DFT results

Within WC, GaSeTeTl (Ima2) is found to have a highest Γ-point phonon frequency of the simulation cell of 253.0 cm^-1.
C3NTi4 (R-3m) was studied in DFT (PBE), where its DOS near E_F (about ±0.2 eV) equals 0.209 states/eV per atom.